## a single Ti adatom at a B step (with a triangular microfacet) of Ti(0001)
transition-state theory on RPBE with PBEsol's prefactor results
remark: the same calculation in r2SCAN+rVV10 missed its lab check on barriers; functionals disagree on its spin; only a scale, as the barrier is under 3 kT
rate per path of hopping on the terrace (25 °C): 5.6e+11 s⁻¹
rate per path of hopping on the terrace (100 °C): 6.7e+11 s⁻¹
rate per path of hopping on the terrace (250 °C): 8.3e+11 s⁻¹
rate per path of hopping on the terrace (400 °C): 9.3e+11 s⁻¹

## single Cu atom adsorbed at an A-type, square-microfaceted step of Zr(0001)
transition-state theory on r²SCAN+rVV10 with PBEsol's prefactor results
remark: this method missed its lab check on barriers; the slab's magnetism may be an artefact; only a scale, as the barrier is under 3 kT
rate per path of hopping on the terrace (25 °C): 1.1e+11 s⁻¹
rate per path of hopping on the terrace (100 °C): 2e+11 s⁻¹
rate per path of hopping on the terrace (250 °C): 3.7e+11 s⁻¹
rate per path of hopping on the terrace (400 °C): 5.3e+11 s⁻¹

## single Sb atom adsorbed at an A-type, square-microfaceted step of Re(0001)
transition-state theory on RPBE with r²SCAN+rVV10's prefactor results
remark: the same calculation in r2SCAN+rVV10 missed its lab check on barriers; only a scale, as the barrier is under 3 kT
rate per path of hopping on the terrace (25 °C): 8.4e+10 s⁻¹
rate per path of hopping on the terrace (100 °C): 1.5e+11 s⁻¹
rate per path of hopping on the terrace (250 °C): 2.7e+11 s⁻¹
rate per path of hopping on the terrace (400 °C): 3.8e+11 s⁻¹

## a single Ti adatom at a B step (with a triangular microfacet) of Pt(111)
transition-state theory on PBEsol results
remark: the same calculation in r2SCAN+rVV10 missed its lab check on barriers; the adatom is metastable, as it's lower once it enters or rearranges the surface
rate per path of hopping on the terrace (25 °C): 2e+08 s⁻¹
rate per path of hopping on the terrace (100 °C): 1.5e+09 s⁻¹
rate per path of hopping on the terrace (250 °C): 1.4e+10 s⁻¹
rate per path of hopping on the terrace (400 °C): 4.9e+10 s⁻¹

## single Zn atom adsorbed at an A-type, square-microfaceted step of Os(0001)
transition-state theory on PBEsol with r²SCAN+rVV10's prefactor results
remark: the same calculation in r2SCAN+rVV10 missed its lab check on barriers
rate per path of hopping on the terrace (25 °C): 4.2e+10 s⁻¹
rate per path of hopping on the terrace (100 °C): 9.1e+10 s⁻¹